An O atom (bonded to 2 In, 1 Ga and 1 Zn; 2.52 Å from the defect) at interstitial H (charge -1; as H on metal; nearest metals Zn at 1.6 Å, In at 1.8 Å, Ga at 2.5 Å, Zn at 3.0 Å and In at 3.2 Å) in a-InGaZnO4 (cooling rate 270 K/ps) was studied in r2SCAN meta-GGA (remark: such values missed their lab check; a learned potential made the glass; usually not the lowest form at this charge), where its ¹⁷O QCC (C_Q) equals -2.25 MHz and its electric field gradient asymmetry parameter equals 0.56.
An O atom (bonded to 3 In and 1 Ga at 2.13 to 2.17 Å) in amorphous In-Ga-Zn oxide (In:Ga:Zn = 3:1:1) (defect-free, quenched sample 1) was studied in LAK on r2SCAN geometries (remark: such values missed their lab check; a learned potential made the glass), where its ¹⁷O QCC (C_Q) equals 1.68 MHz.
Within r2SCAN meta-GGA, an O atom (bonded to 1 In and 3 Zn; 3.48 Å from the defect) at an O vacancy holding one H (charge -1; as H on metal; the missing O was bonded to 3 In and 1 Zn; nearest metals In at 1.7 Å, In at 2.1 Å, In at 2.5 Å, In at 2.7 Å and Zn at 3.7 Å) in amorphous In-Ga-Zn-O (In:Ga:Zn = 3:1:2) (remark: such values missed their lab check; a learned potential made the glass; it may ionize in a larger cell; metals trap two of the electrons, and in HSE06 such forms are almost never as stable as charge +1) is found to have a ¹⁷O QCC (C_Q) of 2.44 MHz and an electric field gradient asymmetry parameter of 0.18.
An O atom (bonded to 1 Ga and 3 Zn; 3.72 Å from the defect) at interstitial H (charge -1; as H on metal; nearest metals Zn at 1.6 Å, Zn at 1.7 Å, Zn at 2.9 Å, Ga at 3.0 Å and Zn at 3.2 Å) in amorphous Ga-Zn-O with Ga:Zn = 1:2 was studied in LAK on r2SCAN geometries (remark: such values missed their lab check; a learned potential made the glass; usually not the lowest form at this charge), where its ¹⁷O QCC (C_Q) equals -1.55 MHz.
Within LAK on r2SCAN geometries, an O atom (bonded to 1 In, 1 Ga and 1 Zn at 1.82 to 2.18 Å) in amorphous In-Ga-Zn oxide (In:Ga:Zn = 2:1:1) (defect-free, quenched sample 3) (remark: such values missed their lab check; a learned potential made the glass; the sign means little, as η is near 1) is found to have a ¹⁷O QCC (C_Q) of -3.26 MHz.
An O atom (bonded to 3 Zn; to 1 Ga and 3 Zn without the defect; 2.33 Å from the defect) at an O vacancy (charge +2; the missing O was bonded to 1 Ga and 2 Zn; nearest metals Zn at 2.4 Å, Zn at 2.6 Å, Ga at 2.8 Å, Ga at 3.4 Å and Ga at 3.4 Å) in amorphous In-Ga-Zn-O (In:Ga:Zn = 1:3:2) was studied in HSE06 on r2SCAN geometries (remark: such values missed their lab check; a learned potential made the glass), where its ¹⁷O QCC (C_Q) equals 5.42 MHz.
Within LAK on r2SCAN geometries, an O atom (bonded to 2 In and 1 Ga; 2.79 Å from the defect) at an O vacancy holding one H (charge +1; as H on metal; the missing O was bonded to 3 In and 1 Ga; nearest metals In at 2.2 Å, In at 2.2 Å, In at 2.3 Å, Ga at 2.4 Å and In at 3.1 Å) in amorphous In-Ga-Zn-O (In:Ga:Zn = 4:1:1) (remark: such values missed their lab check; a learned potential made the glass) is found to have a ¹⁷O QCC (C_Q) of 4.10 MHz.
Within r2SCAN meta-GGA, an O atom (bonded to 3 In at 2.14 to 2.15 Å) in glassy In2O3 (melt-quench model no. 1, without defects) (remark: such values missed their lab check; a learned potential made the glass) is found to have a ¹⁷O QCC (C_Q) of 3.83 MHz and an electric field gradient asymmetry parameter of 0.39.
Within r2SCAN meta-GGA, an O atom (bonded to 2 In, 1 Ga and 1 Zn; to 1 In, 1 Ga and 1 Zn without the defect; 3.35 Å from the defect) at an O vacancy holding one H (charge -1; as H on metal; the missing O was bonded to 2 In, 1 Ga and 1 Zn; nearest metals Ga at 2.1 Å, In at 2.1 Å, Zn at 2.4 Å, In at 2.5 Å and In at 3.6 Å) in amorphous In-Ga-Zn-O (In:Ga:Zn = 3:2:1) (remark: such values missed their lab check; a learned potential made the glass; metals trap two of the electrons, and in HSE06 such forms are almost never as stable as charge +1; includes a lasting rearrangement of the glass) is found to have a ¹⁷O QCC (C_Q) of 3.36 MHz and an electric field gradient asymmetry parameter of 0.17.
An O atom (bonded to 2 In and 2 Zn; 2.46 Å from the defect) at an O vacancy holding one H (charge -1; as H on metal; the missing O was bonded to 2 In and 1 Zn; nearest metals In at 1.7 Å, In at 2.1 Å, Zn at 2.1 Å, In at 3.4 Å and In at 3.5 Å) in amorphous In-Ga-Zn oxide (In:Ga:Zn = 4:2:3) was studied in LAK on r2SCAN geometries (remark: such values missed their lab check; a learned potential made the glass; metals trap two of the electrons, and in HSE06 such forms are almost never as stable as charge +1), where its ¹⁷O QCC (C_Q) equals 2.84 MHz.
An O atom (bonded to 3 Ga; 3.75 Å from the defect) at an O vacancy holding two H (charge 0; as two H on metals; the missing O was bonded to 3 Ga; nearest metals Ga at 1.7 Å, Ga at 1.9 Å, Ga at 2.1 Å, Ga at 2.9 Å and Ga at 3.2 Å) in glassy Ga2O3 was studied in LAK on r2SCAN geometries (remark: such values missed their lab check; a learned potential made the glass), where its ¹⁷O QCC (C_Q) equals 7.15 MHz.
Within r2SCAN meta-GGA, an O atom (bonded to 4 Zn; 3.27 Å from the defect) (the higher in coupling of 2 such) at an O vacancy (charge +2; the missing O was bonded to 4 Zn; nearest metals Zn at 1.9 Å, Zn at 2.3 Å, Zn at 2.3 Å, Zn at 2.6 Å and Zn at 3.1 Å) in amorphous In-Zn oxide (In:Zn = 1:5) (remark: such values missed their lab check; a learned potential made the glass) is found to have a ¹⁷O QCC (C_Q) of -1.46 MHz and an electric field gradient asymmetry parameter of 0.74.
An O atom (bonded to 3 In and 1 Zn; 3.48 Å from the defect) at interstitial H (charge -1; as H on metal; nearest metals Zn at 1.6 Å, In at 1.9 Å, In at 2.9 Å, Zn at 3.1 Å and In at 3.5 Å) in amorphous In-Zn-O with In:Zn = 5:1 was studied in HSE06 on r2SCAN geometries (remark: such values missed their lab check; a learned potential made the glass; usually not the lowest form at this charge), where its ¹⁷O QCC (C_Q) equals -3.26 MHz.
Within r2SCAN meta-GGA, an O atom (bonded to 4 In at 2.09 to 2.45 Å) in amorphous In-Ga-Zn-O (In:Ga:Zn = 10:1:1) (melt-quench model no. 2, without defects) (remark: such values missed their lab check; a learned potential made the glass) is found to have a ¹⁷O QCC (C_Q) of -1.40 MHz and an electric field gradient asymmetry parameter of 0.72.
Within LAK on r2SCAN geometries, an O atom (bonded to 1 Ga and 2 Zn at 1.85 to 1.95 Å) in amorphous In-Ga-Zn-O (In:Ga:Zn = 5:1:3) (melt-quench model no. 2, without defects) (remark: such values missed their lab check; a learned potential made the glass) is found to have a ¹⁷O QCC (C_Q) of 4.24 MHz.
An O atom (bonded to 2 Ga and 2 Zn; 2.53 Å from the defect) at an O vacancy holding two H (charge 0; as two H on metals; the missing O was bonded to 2 Ga and 2 Zn; nearest metals Ga at 1.9 Å, Zn at 2.3 Å, Zn at 2.7 Å, Zn at 3.0 Å and Ga at 3.0 Å) in amorphous Ga-Zn-O with Ga:Zn = 1:1 was studied in r2SCAN meta-GGA (remark: such values missed their lab check; a learned potential made the glass), where its ¹⁷O QCC (C_Q) equals -3.50 MHz and its electric field gradient asymmetry parameter equals 0.69.
Within r2SCAN meta-GGA, an O atom (bonded to 2 In, 1 Ga and 1 Zn; 3.51 Å from the defect) at interstitial H (charge -1; as H on metal; nearest metals Zn at 1.6 Å, In at 2.0 Å, Zn at 3.0 Å, Ga at 3.1 Å and Zn at 3.2 Å) in amorphous In-Ga-Zn-O (In:Ga:Zn = 5:1:6) (remark: such values missed their lab check; a learned potential made the glass; usually not the lowest form at this charge) is found to have a ¹⁷O QCC (C_Q) of 1.25 MHz and an electric field gradient asymmetry parameter of 0.41.
An O atom (bonded to 1 In, 1 Ga and 2 Zn; 3.35 Å from the defect) at an O vacancy holding one H (charge +1; as H on metal; the missing O was bonded to 2 In and 2 Zn; nearest metals In at 1.9 Å, Zn at 2.5 Å, In at 2.6 Å, Zn at 3.0 Å and Zn at 3.4 Å) in amorphous In-Ga-Zn oxide (In:Ga:Zn = 1:1:2) was studied in r2SCAN meta-GGA (remark: such values missed their lab check; a learned potential made the glass), where its ¹⁷O QCC (C_Q) equals 4.28 MHz and its electric field gradient asymmetry parameter equals 0.63.
An O atom (bonded to 3 In at 2.03 to 2.13 Å) in amorphous In-Ga-O with In:Ga = 3:1 (melt-quench model no. 3, without defects) was studied in LAK on r2SCAN geometries (remark: such values missed their lab check; a learned potential made the glass), where its ¹⁷O QCC (C_Q) equals 4.33 MHz.
An O atom (bonded to 1 Ga and 3 Zn; 3.55 Å from the defect) at interstitial H (charge -1; as a hydroxyl; nearest metals Zn at 2.4 Å, Ga at 2.4 Å, Zn at 2.6 Å, Ga at 2.9 Å and Zn at 3.2 Å) in amorphous In-Ga-Zn-O (In:Ga:Zn = 1:3:6) was studied in r2SCAN meta-GGA (remark: such values missed their lab check; a learned potential made the glass; it may ionize in a larger cell; metals trap two of the electrons, and in HSE06 such forms are almost never as stable as charge +1), where its ¹⁷O QCC (C_Q) equals -3.20 MHz and its electric field gradient asymmetry parameter equals 0.72.
An O atom (bonded to 3 In and 1 Zn; 2.75 Å from the defect) at an O vacancy (charge 0; the missing O was bonded to 1 In, 1 Ga and 1 Zn; nearest metals Ga at 1.6 Å, Zn at 1.6 Å, In at 2.0 Å, In at 3.5 Å and Ga at 3.6 Å) in amorphous In-Ga-Zn-O (In:Ga:Zn = 2:1:2) was studied in r2SCAN meta-GGA (remark: such values missed their lab check; a learned potential made the glass), where its ¹⁷O QCC (C_Q) equals 2.09 MHz and its electric field gradient asymmetry parameter equals 0.52.
An O atom (bonded to 1 In and 3 Zn; 3.26 Å from the defect) at an O vacancy holding one H (charge +1; as H on metal; the missing O was bonded to 2 In and 2 Zn; nearest metals Zn at 1.8 Å, Zn at 2.3 Å, In at 2.5 Å, In at 2.6 Å and Zn at 2.8 Å) in amorphous In-Zn-O with In:Zn = 1:3 was studied in LAK on r2SCAN geometries (remark: such values missed their lab check; a learned potential made the glass), where its ¹⁷O QCC (C_Q) equals -2.26 MHz.
Within LAK on r2SCAN geometries, an O atom (bonded to 1 In, 2 Ga and 1 Zn; 3.32 Å from the defect) at interstitial H (charge -1; as a hydroxyl; nearest metals Ga at 2.5 Å, Ga at 2.6 Å, Ga at 2.6 Å, Ga at 2.6 Å and In at 2.6 Å) in amorphous In-Ga-Zn-O (In:Ga:Zn = 1:2:1) (remark: such values missed their lab check; a learned potential made the glass; metals trap two of the electrons, and in HSE06 such forms are almost never as stable as charge +1) is found to have a ¹⁷O QCC (C_Q) of 2.05 MHz.
An O atom (bonded to 2 In and 2 Zn; 3.93 Å from the defect) at interstitial H (charge +1; as a hydroxyl; nearest metals In at 2.5 Å, In at 2.6 Å, In at 2.9 Å, In at 3.2 Å and Zn at 3.2 Å) in amorphous In-Zn-O with In:Zn = 1:1 was studied in LAK on r2SCAN geometries (remark: such values missed their lab check; a learned potential made the glass; includes a lasting rearrangement of the glass; the sign means little, as η is near 1), where its ¹⁷O QCC (C_Q) equals -1.41 MHz.